Simulation summary

α-cristobalite SiO2(101) surface with 4.9 single silanol groups per nm², band of the bend of OH bonded to Hf and Si (one mode per cell) at the reacting site after the step B-O-H* + HfCl4 → B-O-HfCl3* + HCl (earlier: BCl3 binds at O-H and loses Cl as HCl, then H2O replaces the grafted group's Cl with OH, releasing HCl (twice)), 1.6 nm² cell
functional: r2SCAN+rVV10
remark: not checked against measurements; the product may have lower forms
absolute IR intensity A per cell (E-field perpendicular to the surface): 250 km/mol